First-principles data

formula & case & theory & remark & standard reduction potential vs. SHE [V] \\
\hline
aqueous half-reaction [MoO2Cl(OH)2]²⁻ + H2O + H⁺ + e⁻ ⇌ [MoCl(OH)5]²⁻ & - & LC-ωPBE-D3(BJ)/SMD//B3LYP-D4 with no outer waters & the same calculation in ωB97M-V/SMD missed its lab check; the method's mean absolute error on like measurements is 0.44 V & -0.13 \\
the aqueous half-reaction [CeF2(H2O)6]²⁺ + e⁻ ⇌ [CeF2(H2O)6]⁺ & - & ωB97M-V/C-PCM//B3LYP-D4 with no outer waters and a literature proton hydration energy & the same calculation in ωB97M-V/SMD missed its lab check & 1.98 \\
aqueous half-reaction [Ru(NH3)(H2O)5]⁴⁺ + e⁻ ⇌ [Ru(NH3)(H2O)5]³⁺ & - & ωB97M-V/C-PCM//B3LYP-D4 with no outer waters and a literature proton hydration energy & the same calculation in ωB97M-V/SMD missed its lab check & 4.10 \\
the aqueous half-reaction [MoF(OH)3(H2O)2] + e⁻ ⇌ [MoF(OH)3(H2O)2]⁻ & - & ωB97M-V/SMD//B3LYP-D4 with 12 explicit outer waters & the method's mean absolute error on like measurements is 0.19 V & -0.33 \\
redox pair [Ru(OH)$_3$(H$_2$O)$_3$]⁺/[Ru(OH)$_3$(H$_2$O)$_3$]⁰ (aqueous, n = 1) & - & LC-ωPBE-D3(BJ)/SMD//B3LYP-D4 with no outer waters and a literature proton hydration energy & the same calculation in ωB97M-V/SMD missed its lab check; the method's mean absolute error on like measurements is 0.44 V & 0.50 \\
aqueous half-reaction [Ir(OH)2(H2O)4]²⁺ + H⁺ + e⁻ ⇌ [Ir(OH)(H2O)5]²⁺ & - & ωB97M-V/C-PCM//B3LYP-D4 with no outer waters & the same calculation in ωB97M-V/SMD missed its lab check & 1.47 \\
the aqueous half-reaction [Co(NH3)6]³⁺ + e⁻ ⇌ [Co(NH3)6]²⁺ & - & LC-ωPBE-D3(BJ)/SMD//B3LYP-D4 with no outer waters and a literature proton hydration energy & the same calculation in ωB97M-V/SMD missed its lab check; the method's mean absolute error on like measurements is 0.44 V & 0.22 \\
aqueous half-reaction [Te(OH)6] + 2 H⁺ + 2 e⁻ ⇌ [TeO(OH)2(H2O)] + 2 H2O & - & ωB97M-V/SMD//B3LYP-D4 with no outer waters & this method missed its lab check; the method's mean absolute error on like measurements is 0.49 V & 1.01 \\
aqueous half-reaction [MoO3F2(H2O)]²⁻ + H⁺ + e⁻ ⇌ [MoOF2(OH)3]²⁻ & - & r²SCAN-D4/SMD//B3LYP-D4 with no outer waters & the same calculation in ωB97M-V/SMD missed its lab check; the method's mean absolute error on like measurements is 0.26 V & -0.38 \\
the aqueous half-reaction [Cu(NH3)3(H2O)2]²⁺ + e⁻ ⇌ [Cu(NH3)3]⁺ + 2 H2O & - & LC-ωPBE-D3(BJ)/SMD//B3LYP-D4 with no outer waters and a literature proton hydration energy & the same calculation in ωB97M-V/SMD missed its lab check; the method's mean absolute error on like measurements is 0.44 V & 0.52 \\
aqueous half-reaction [VF4(H2O)2]⁻ + e⁻ ⇌ [VF4(H2O)2]²⁻ & - & PBE0-D3(BJ)/SMD//B3LYP-D4 with no outer waters and a literature proton hydration energy & the same calculation in ωB97M-V/SMD missed its lab check; the method's mean absolute error on like measurements is 0.38 V & -2.00 \\
aqueous half-reaction [MoO2F3(H2O)]⁻ + H⁺ + e⁻ ⇌ [MoOF3(OH)(H2O)]⁻ & - & ωB97M-V/SMD//B3LYP-D4 with no outer waters & this method missed its lab check; the method's mean absolute error on like measurements is 0.49 V & 0.35 \\
the aqueous half-reaction [CuF3(H2O)3]⁻ + e⁻ ⇌ [CuF3]²⁻ + 3 H2O & - & PBE0-D3(BJ)/SMD//B3LYP-D4 with 12 explicit outer waters & the method's mean absolute error on like measurements is 0.19 V; a species may have a lower form & -0.07 \\
aqueous half-reaction [FeF3(H2O)3] + e⁻ ⇌ [FeF3(H2O)3]⁻ & - & PBE0-D3(BJ)/SMD//B3LYP-D4 with 12 explicit outer waters & the method's mean absolute error on like measurements is 0.19 V & 0.37 \\
aqueous half-reaction [WO2Cl2(H2O)2] + H⁺ + e⁻ ⇌ [WOCl2(OH)(H2O)2] & - & PBE0-D3(BJ)/SMD//B3LYP-D4 with 12 explicit outer waters & the method's mean absolute error on like measurements is 0.19 V & 0.26 \\
aqueous half-reaction [CrO3Cl2]²⁻ + H2O + 3 H⁺ + 3 e⁻ ⇌ [CrCl2(OH)3(H2O)]²⁻ & - & PBE0-D3(BJ)/SMD//B3LYP-D4 with no outer waters & the same calculation in ωB97M-V/SMD missed its lab check; the method's mean absolute error on like measurements is 0.38 V & 1.23 \\
the aqueous half-reaction [Ni(OH)2(H2O)4]⁺ + H⁺ + e⁻ ⇌ [Ni(OH)(H2O)5]⁺ & - & r²SCAN-D4/SMD//B3LYP-D4 with 12 explicit outer waters & the method's mean absolute error on like measurements is 0.30 V & 1.69 \\
aqueous half-reaction [MoO(OH)(H2O)4]²⁺ + e⁻ ⇌ [Mo(OH)3(H2O)3]⁺ & - & PBE0-D3(BJ)/SMD//B3LYP-D4 with 12 explicit outer waters & the method's mean absolute error on like measurements is 0.19 V & 0.01 \\
redox pair [Fe(CN)$_2$(H$_2$O)$_4$]⁺/[Fe(CN)$_2$(H$_2$O)$_4$]⁰ (aqueous, n = 1) & ligand, in any protonation state: cyanide & PBE0-D3(BJ)/SMD//B3LYP-D4 with no outer waters and a literature proton hydration energy & the same calculation in ωB97M-V/SMD missed its lab check; the method's mean absolute error on like measurements is 0.38 V & 1.17 \\
aqueous-phase redox equilibrium [Sb(OH)$_6$]⁻ + 2 e⁻ + 2 H⁺ ⇌ [Sb(OH)$_4$]⁻ + 2 H$_2$O & - & ωB97M-V/C-PCM//B3LYP-D4 with no outer waters & the same calculation in ωB97M-V/SMD missed its lab check & 0.31 \\
aqueous half-reaction [CoF(H2O)5]²⁺ + e⁻ ⇌ [CoF(H2O)5]⁺ & - & ωB97M-V/C-PCM//B3LYP-D4 with no outer waters and a literature proton hydration energy & the same calculation in ωB97M-V/SMD missed its lab check & 2.80 \\
the aqueous half-reaction [Sb(OH)5(H2O)] + 2 H⁺ + 2 e⁻ ⇌ [Sb(OH)3] + 3 H2O & - & r²SCAN-D4/SMD//B3LYP-D4 with no outer waters & the same calculation in ωB97M-V/SMD missed its lab check; the method's mean absolute error on like measurements is 0.26 V & 0.68 \\
aqueous half-reaction [MoOF4(OH)]⁻ + e⁻ ⇌ [MoOF4(OH)]²⁻ & - & ωB97M-V/SMD//B3LYP-D4 with no outer waters and a literature proton hydration energy & this method missed its lab check; the method's mean absolute error on like measurements is 0.49 V & 0.52 \\
the aqueous half-reaction [RuF(H2O)5]²⁺ + e⁻ ⇌ [RuF(H2O)5]⁺ & - & ωB97M-V/C-PCM//B3LYP-D4 with no outer waters and a literature proton hydration energy & the same calculation in ωB97M-V/SMD missed its lab check & 0.96 \\
the aqueous half-reaction [Co(OH)2(H2O)4]⁺ + e⁻ ⇌ [Co(OH)2(H2O)4] & - & ωB97M-V/C-PCM//B3LYP-D4 with no outer waters and a literature proton hydration energy & the same calculation in ωB97M-V/SMD missed its lab check & 1.25 \\
aqueous half-reaction [Mn(NH3)6]³⁺ + e⁻ ⇌ [Mn(NH3)6]²⁺ & - & ωB97M-V/SMD//B3LYP-D4 with 12 explicit outer waters & the method's mean absolute error on like measurements is 0.19 V & 0.99 \\
the aqueous half-reaction [CrO3Cl]⁻ + 2 H2O + 3 H⁺ + 3 e⁻ ⇌ [CrCl(OH)3(H2O)2]⁻ & - & r²SCAN-D4/SMD//B3LYP-D4 with 12 explicit outer waters & the method's mean absolute error on like measurements is 0.30 V & 0.83 \\
aqueous half-reaction [Fe(OH)4]⁻ + H⁺ + e⁻ ⇌ [Fe(OH)3(H2O)]⁻ & - & ωB97M-V/SMD//B3LYP-D4 with 12 explicit outer waters & the method's mean absolute error on like measurements is 0.19 V & 0.40 \\
aqueous half-reaction [Cu(C7H3NO4)(H2O)2] + e⁻ ⇌ [Cu(C7H3NO4)(H2O)]⁻ + H2O & ligand, in any protonation state: dipicolinate & r²SCAN-D4/SMD//B3LYP-D4 with no outer waters and a literature proton hydration energy & the same calculation in ωB97M-V/SMD missed its lab check; the method's mean absolute error on like measurements is 0.26 V & -0.41 \\
aqueous half-reaction [Cu(SO4)2(H2O)4]²⁻ + e⁻ ⇌ [Cu(SO4)2]³⁻ + 4 H2O & ligand, in any protonation state: sulfate & ωB97M-V/SMD//B3LYP-D4 with no outer waters and a literature proton hydration energy & this method missed its lab check; the method's mean absolute error on like measurements is 0.49 V & 0.23 \\
aqueous half-reaction [Co(H2O2)(O2)(H2O)4]⁺ + e⁻ ⇌ [Co(HO2)2(H2O)3] + H2O & ligand, in any protonation state: peroxide & r²SCAN-D4/SMD//B3LYP-D4 with no outer waters and a literature proton hydration energy & the same calculation in ωB97M-V/SMD missed its lab check; the method's mean absolute error on like measurements is 0.26 V; a ligand is largely a radical, so the oxidation state is only formal & 0.50 \\
the aqueous half-reaction [RuF(OH)2(H2O)3]⁺ + H⁺ + e⁻ ⇌ [RuF(OH)(H2O)4]⁺ & - & ωB97M-V/SMD//B3LYP-D4 with 12 explicit outer waters & the method's mean absolute error on like measurements is 0.19 V & 1.23 \\